Simulation summary

Task: estimate the GGA-PBEsol result for the neutral Zn vacancy in ZnNi6Ru (P4/mmm) (vs. pure elements, 32 atoms/cell) (remark: doubtful: the cells may be in different spin or electronic states, so their differences needn't come from the stated change).
Answer: defect formation energy 2.4 eV

Q: What does GGA-PBEsol give for the (100) surface plane of Nb2SnBaO8 (C2/m) (film thickness 9.0 Å)?
A: The surface energy is 1.6 J/m2.

Task: estimate the HSE06 result for Zn substituting for In in In2AgSbTe2 (Cm) (sublattice concentration 1/12).
Answer: calculated widest gap near the Fermi level 0.418 eV and calculated gap between filled and empty levels 0.000 eV

Q: What does GGA-PBEsol give for Ag substituting for In in Rh2PtIn (I4/mmm) (1 in 8)?
A: The substitution energy is 1.6 eV.

Q: What does LDA give for a sheet of Y2O2BrI (P4mm) (2 layers)?
A: The calculated smallest direct gap is 3.570 eV.

Task: estimate the r²SCAN result for the (10-11) surface plane of HfSc4N4 (R-3m) (film thickness 8.2 Å).
Answer: density of states within about 0.2 eV of the Fermi level 0.390 states/eV per atom

Task: estimate the HSE06 result for As substituting for Se in Pb3MgS3Se (R3m) (sublattice concentration 1/4).
Answer: calculated widest gap near the Fermi level 0.403 eV and calculated gap between filled and empty levels 0.000 eV

Task: estimate the PET-OMat-S (machine-learned potential) result for Al8IrHf2 (P4/mmm).
Answer: volume 17 Å³/atom

Q: What does sX-LDA give for the (11-20) surface plane of TlAcSe2 (R-3m) (film thickness 11.3 Å)?
A: The calculated band gap is 1.5 eV.

Task: estimate the r²SCAN result for a neutral Se-on-Pb antisite defect (site 1 of 2) in Pb4MgSe5 (C2/m) (vs. pure elements, 30 atoms/cell).
Answer: defect formation energy 2.5 eV

Q: What does r²SCAN+D3(BJ) give for the neutral Cl vacancy in MoFr2Cl6 (Fm-3m) (vs. pure elements, 36 atoms/cell) (remark: doubtful: the cells may differ in a second way, such as a distortion that only some of them made, so their differences needn't come from the stated change)?
A: The defect formation energy is 1.8 eV.

Q: What does HSE06 give for a neutral Ac-on-Y antisite defect in YAcNa2Se4 (P2/m) (simulation box of 32 atoms)?
A: The calculated widest gap near the Fermi level is 2.920 eV and the calculated gap between filled and empty levels is 2.920 eV.

Task: estimate the GGA-PBEsol result for a neutral Mg vacancy in MgSc2Au4Al (R-3m) (32-atom cell).
Answer: density of states within about 0.4 eV of the Fermi level 0.457 states/eV per atom

Task: estimate the optB88-vdW result for NbRbS3 (Cmc2_1) (remark: doubtful: it includes the strain energy of another functional's geometry).
Answer: energy of formation -1.4 eV/atom

Q: What does r²SCAN give for a neutral C interstitial in Nb2WMo (P4/mmm) (32-atom cell, from the pure elements)?
A: The defect formation energy is 0.1 eV.

Q: What does LDA give for As substituting for Se (next to 2 Pt and 1 Zr) in PtZr2HfSe8 (P2/m) (sublattice concentration 1/16) (remark: doubtful: it includes the strain energy of another functional's geometry)?
A: The substitution energy is 0.9 eV.